Computed values

compound & symmetry & theory & result \\
\hline
tetragonal Au1 Fe1 Sc2 & P4/mmm & r²SCAN & electronic density of states N(E_F) with SO coupling 0.88 per eV per atom \\
ErAs & Fm-3m & r²SCAN & g(E_F) 0.081 per eV per atom \\